Computed values

With DFT-r2SCAN, we obtain for the Hf<sub>Mg</sub> defect in rutile MgF<sub>2</sub> (space group P4<sub>2</sub>/mnm, tetragonal) a distance from the Hf atom to its nearest neighbour, F (charge +1) of 2.03 Å, a displacement of the Hf atom from the lattice site (charge +1) of 0.01 Å, a distance from the Hf atom to its nearest neighbour, F (charge 0) of 2.08 Å, a displacement of the Hf atom from the lattice site (charge 0) of 0.12 Å, a distance from the Hf atom to its nearest neighbour, F (charge -1) of 2.01 Å and a displacement of the Hf atom from the lattice site (charge -1) of 0.41 Å. Calculations on the Hf<sub>Ca</sub> defect in fluorite CaF<sub>2</sub> with DD-RSH-CAM yield a distance from the Hf atom to its nearest neighbour, F (charge -1) of 2.11 Å, a displacement of the Hf atom from the lattice site (charge -1) of 0.45 Å, a distance from the Hf atom to its nearest neighbour, F (charge -2) of 2.29 Å, a displacement of the Hf atom from the lattice site (charge -2) of 0.38 Å, a distance from the Hf atom to its nearest neighbour, F (charge -3) of 2.32 Å and a displacement of the Hf atom from the lattice site (charge -3) of 0.33 Å.